Simulation summary

rigid-ion Morse (force field) predicts that the (010) face of Li5AlO4 (pentalithium aluminate) (Pmmn) (film 9.6 angstroms in thickness) has a surface energy of 1.02 J/m².
GGA-PBEsol gives Mn2IrCoGe2 (P-6m2) a lowest optical phonon at the zone centre (negative if imaginary) of 41.39 cm⁻¹.
PET-OMat-S (machine-learned potential) predicts that a carbon-on-nitrogen substitution (site 1 of 4) in α-trisilicon tetranitride (1 out of 16) has a substitution energy of 3.41 eV.
PBE+D3(BJ) gives a sheet of Hf2Se3S (Cm) (3-layer) an ionization energy of 5.56 eV.